* La₅S₆ [C2/m, monoclinic]: r²SCAN+rVV10 elastic stiffness C44 51.2 GPa, elastic stiffness C55 51.1 GPa, elastic stiffness C66 35.6 GPa, elastic stiffness C15 -21.1 GPa, elastic stiffness C25 21.1 GPa, elastic stiffness C35 -0.1 GPa
* PuO(OH) [P2₁/m, monoclinic]: r²SCAN average volume per atom 12 Å³ per atom